intermetallic Pt₂CuZn (R3̄m), (112̄0) facet, 5.5 Å film by PBEsol -> surface energy 1.95 J/m2
FeRh3Al2 (P4/mmm), (101) surface, 11.2 Å film by PBEsol -> surface energy 2.68 J/m2
BaMgAsH (P3m1), (112̄0) facet, 4.5 Å film by r2SCAN -> surface energy 0.74 J/m2
intermetallic Au₈Zn₂Sn (C2/m), (100) facet, 21.2 Å film by vdW-DF-cx (remark: doubtful: it includes the strain energy of another functional's geometry) -> surface energy 1.73 J/m2